Computed values

- orthorhombic Co3Al2Ge2 (space group Immm, no. 71): r2SCAN lattice constant a 3.862 Å, lattice constant b 3.992 Å, lattice constant c 11.51 Å, density 7.037 g/cm³, mean distance to the nearest neighbour 2.378 Å, shortest distance from Al to its first shell of neighbours 2.408 Å
- monoclinic Zn3AsClI2 (space group Pm, no. 6): PBEsol mean electron mass 0.17 m_e
- cubic Nb2MoRu (space group Fm-3m, no. 225): PBEsol energy of formation -0.24 eV/atom
- hexagonal Au5In (space group P-62m, no. 189): PET-MAD-S 1.6 (machine-learned potential) lowest optical phonon at the zone centre (negative if imaginary) 43.22 cm⁻¹